Simulation summary

Within DFT-r2SCAN, Sb substituting for S (site 4 of 4) in Hg2ZnS2Se (space group Cm) (1 in 12) is found to have a substitution energy of 2.16 eV.
A Pd atom occupying a Rh lattice site (next to 6 Sc and 2 Zr) in Sc5ZrRh6 (space group C2/m, No. 12) (1 of 18 replaced) was studied in DFT-r2SCAN (remark: doubtful), where its substitution energy equals 0.44 eV.
An In atom occupying a Mg lattice site in MgPd2Ga (space group Fm-3m, No. 225) (1 of 8 replaced) was studied in DFT-PBEsol, where its substitution energy equals 0.78 eV.
Zr substituting for Pb in PbSe2 (space group I4/mcm) (1 in 8) was studied in MACE-MPA-0 (machine-learned potential), where its substitution energy equals -2.17 eV.
Within DFT-PBEsol, an As atom occupying a S lattice site (6-fold site) in BaScCuS3 (space group Cmcm, No. 63) (1 of 18 replaced) is found to have a substitution energy of 2.59 eV.
Ag substituting for Ru in RuO2 (space group Pa-3) (1 in 8) was studied in AM05, where its substitution energy equals 3.04 eV.
A Si atom occupying an As lattice site (next to 1 Al and 3 Ga) in Ga5Al3As8 (space group P-4m2, No. 115) (1 of 32 replaced) was studied in DFT-PBEsol (remark: doubtful), where its substitution energy equals 1.50 eV.
Within optB88-vdW, In substituting for Cd (site 2 of 5) in Cd5Zn3S8 (space group P3m1) (1 in 15) (remark: doubtful: it includes the strain energy of another functional's geometry) is found to have a substitution energy of 0.94 eV.
A Ge atom occupying a B lattice site (site 2 of 2) in Ca4LuB3O10 (space group Cm, No. 8) (1 of 6 replaced) was studied in r²SCAN+D3(BJ)-ATM, where its substitution energy equals 5.03 eV.
Within DFT-PBEsol, a Hf atom occupying a Zr lattice site (next to 1 B and 5 N) in Zr5BN4 (space group I4/m, No. 87) (1 of 15 replaced) is found to have a substitution energy of 0.02 eV.
A Ge atom occupying a Mo lattice site in 2H-MoS2 (1 of 8 replaced) was studied in rVV10, where its substitution energy equals 4.82 eV.
A Ge atom occupying a Bi lattice site in La6Bi2AsTe3 (space group P-1, No. 2) (1 of 6 replaced) was studied in PET-OMAD-S (machine-learned potential), where its substitution energy equals -0.05 eV.
A Cu atom occupying a Zn lattice site (site 5 of 5) in Mg2Zn5S6Se (space group R3m, No. 160) (1 of 15 replaced) was studied in r²SCAN+D3(BJ) (remark: doubtful: it includes the strain energy of another functional's geometry), where its substitution energy equals 2.10 eV.
Within DFT-r2SCAN, a Ge atom occupying a Ga lattice site in La2Ag3GaAl4 (space group P-4m2, No. 115) (1 of 4 replaced) is found to have a substitution energy of 0.07 eV.
Within DFT-PBEsol, a Cu atom occupying a Zn lattice site in CaZnGe (space group P63/mmc, No. 194) (1 of 8 replaced) is found to have a substitution energy of 0.12 eV.
A Ti atom occupying a Nb lattice site (site 2 of 2) in NbS3-I (space group P-1, No. 2) (1 of 8 replaced) was studied in rVV10, where its substitution energy equals -0.69 eV.
A Fe atom occupying a Rh lattice site in V6RhGa (space group Pm-3, No. 200) (1 of 4 replaced) was studied in DFT-r2SCAN, where its substitution energy equals 1.17 eV.
Within rev-vdW-DF2, an As atom occupying a Ge lattice site (site 1 of 5) in SnSi6C2Ge5 (space group P1, No. 1) (1 of 10 replaced) (remark: doubtful: it includes the strain energy of another functional's geometry) is found to have a substitution energy of 0.44 eV.
Within SCAN+rVV10, B substituting for C in Ta3Al2C (space group P4132) (1 in 4) is found to have a substitution energy of 0.56 eV.
Within DFT-HSE06, a Te atom occupying a Zr lattice site in BaZrO3 (space group I4/mcm, No. 140) (1 of 8 replaced) (remark: doubtful) is found to have a substitution energy of 9.12 eV.
An In atom occupying a Sn lattice site in ZrSnS3Se (space group Pmn21, No. 31) (1 of 4 replaced) was studied in DFT (LDA) (remark: doubtful: it includes the strain energy of another functional's geometry), where its substitution energy equals 0.39 eV.
A Cr atom occupying a Mn lattice site in Nb6MnAl (space group Pm-3, No. 200) (1 of 4 replaced) was studied in DFT-HSE06, where its substitution energy equals -0.44 eV.
Ga substituting for Zn (site 5 of 5) in Mg3Zn5S5Te3 (space group P3m1) (1 in 15) was studied in WC (remark: doubtful: it includes the strain energy of another functional's geometry), where its substitution energy equals 0.79 eV.
Within rMS-RPBEl, a Cd atom occupying an Au lattice site in Lu2Au2In (space group P4/mbm, No. 127) (1 of 12 replaced) (remark: doubtful: it includes the strain energy of another functional's geometry) is found to have a substitution energy of 1.25 eV.